We ran HSE06+rVV10 on r2SCAN+rVV10 geometries on an isolated K atom on unsupported graphene with a 21.8° tilt GB made up of five- and seven-membered rings (remark: not checked against measurements) and found that its permeation barrier across the sheet, referenced to the landing site is 14.33 eV.

When an O atom (bonded to 2 Ga and 1 Zn at 1.82 to 1.98 Å) (the higher in coupling of 2 such) in amorphous Ga-Zn mixed oxide with a molar Ga-to-Zn ratio of 1:2 (defect-free, quenched sample 1) is calculated with LAK on r2SCAN geometries (remark: such values missed their lab check; a learned potential made the glass), the ¹⁷O QCC (C_Q) is 5.64 MHz.

We ran transition-state theory on HSE06-D3(BJ)//r2SCAN+rVV10 on (cyclopentadienyl)tris(dimethylamido)hafnium adsorbed on a full inhibitor layer of HCOOH (bound by HCOOH + OH* → CHO2* + H2O; 6.7 per nm²) on amorphous HfO2 surface with an OH density of 6.7 nm⁻² (1.19 nm² cell) (remark: not checked against measurements; one patch of a glass that a learned potential made; with estimated vibrations) and found that its Arrhenius activation energy for molecular desorption (250 °C) is 1.03 eV, its log10 of the molecular desorption rate constant in s⁻¹ at 150 °C is 6.8, its log10 of the molecular desorption rate constant in s⁻¹ at 250 °C is 9.2 and its log10 of the molecular desorption rate constant in s⁻¹ at 350 °C is 10.8.

When an m-ZrO2 (110) slab in vacuum (P21/c, 6 cation layers) (bare) is calculated with r2SCAN+rVV10 (remark: not checked against measurements; the k-mesh can miss a band edge), the electron affinity measured from the bulk EC to the mean of the two surface vacuum levels is 1.92 eV.

We ran ωB97M-V//ωB97X-D3(BJ) on dissociative electron ionisation of an isolated BBr2 molecule into BBr⁺, atomic bromine and 2 outgoing electrons (remark: not checked against measurements) and found that its Eth (thermochemical, 0 K) is 12.31 eV.

We ran transition-state theory on RPBE//r2SCAN+rVV10 on the etch step (*Si)SiHCl2 + HF(g) → *SiH + SiHCl2F(g) (HF breaking the last Si-Si back bond) on H-covered Si(111) with one adatom bound to each topmost Si (1.15 nm² cell) (remark: r2SCAN+rVV10 missed its lab check on barriers) and found that its log10 of the reaction rate per free site in s⁻¹ from the gas phase at 1 Torr and 25 °C is -22.2, its log10 of the reaction rate per free site in s⁻¹ from the gas phase at 1 Torr and 250 °C is -11.5 and its log10 of the reaction rate per free site in s⁻¹ from the gas phase at 1 Torr and 600 °C is -5.7.

We ran r2SCAN-D4//ωB97X-D3(BJ) on gaseous ZnMeF (name: fluoro(methyl)zinc) (remark: this method's mean absolute error is over its lab check's limit) and found that its vertical ionisation energy (VIE) is 11.23 eV.

When the reaction [C2H5O]* + MoCl5 → Cl* + [C2H5O]MoCl4 at a full inhibitor layer of ethanol (bound by EtOH → C2H5O* + ½ H2; 6.7 per nm²) on clean (110) surface of tungsten (1.48 nm² cell, gas at 10 Pa) is calculated with transition-state theory on r2SCAN+rVV10 (remark: not checked against measurements; a lower path may exist; each molecule is taken to wait as the bound ion; from a constrained structure, not a true saddle; with estimated vibrations), the base-10 logarithm of the reactive sticking coefficient, 400 °C is -0.2.

We ran GGA-PBEsol on a 6-atom Sn cluster on hydroxylated α-Al2O3(0001), with 15.3 bridging OH per nm² (unreacted with the surface) (remark: the same calculation in r2SCAN+rVV10 missed its lab check; the flat form isn't level) and found that its energy of the heaped or upright form less the flat-lying form is -1.08 eV.

When a Cl atom (bonded to Al; accepting an H bond from O; one of 2 alike) of intact adsorbed AlCl3 on (101) face of alpha-cristobalite SiO2 carrying 4.9 hydroxyls per square nanometre as single silanols (coverage 0.61 per nm²) is calculated with r2SCAN on r2SCAN+rVV10 geometries, the Bader atomic charge q(Cl) in the electronic ground state is -0.80 e, the Bader charge on Cl in the core-hole state, including the charge of the hole is 0.03 e, the core-hole-induced increase in the adsorbate's Bader electron count (overestimates CT) is 0.08 and the difference between the highest and lowest initial-state Cl 2p3/2 shifts of like atoms is 0.13 eV.

When an In atom (bonded to 5 O; 3.20 Å from the defect) at an O vacancy holding one H (charge +1; as H on metal; the missing O was bonded to 4 In; nearest metals In at 2.0 Å, In at 2.4 Å, In at 2.5 Å, In at 2.6 Å and In at 3.2 Å) in amorphous In-Ga oxide (In:Ga = 3:1) is calculated with LAK on r2SCAN geometries (remark: such values missed their lab check, which had only other elements; a learned potential made the glass), the nuclear quadrupole interaction constant C_Q(¹¹⁵In) is 186 MHz.

We ran ωB97M-V//PBE0-D3(BJ) on the gas-phase reaction TaCl5 + H2O → TaCl4(OH) + HCl (remark: not checked against measurements) and found that its ΔH_rxn at 298 K is -10.7 kJ mol⁻¹, its G(products) − G(reactants) at 298 K and 1 bar is -14 kJ mol⁻¹, its G(products) − G(reactants) at 500 K and 1 bar is -16 kJ mol⁻¹ and its G(products) − G(reactants) at 700 K and 1 bar is -20 kJ mol⁻¹.